{"compound": "TiTa₃C", "space_group": "Pm, #6", "method": "r2SCAN meta-GGA", "mass per unit volume [g/cc]": 13.15, "energy relative to competing phases [meV per atom]": 46, "crystal binding energy relative to isolated atoms [eV atom⁻¹]": 7.63, "total DOS at the Fermi energy [per eV per atom]": 0.70}